| formula | case | method | remark | mean distance from C to 4 Ge neighbours (for the defect's C, 64-site cell, one k-point) [Å] |
|---|---|---|---|---|
| zinc-blende SiGe | defect pair of substitutional C on the Si site and a Si vacancy, an ordered alloy, charge -1, Cs symmetry | PBEsol at r2SCAN's lattice | the ground state's spin is unsure; the cell may be too small | 2.090 |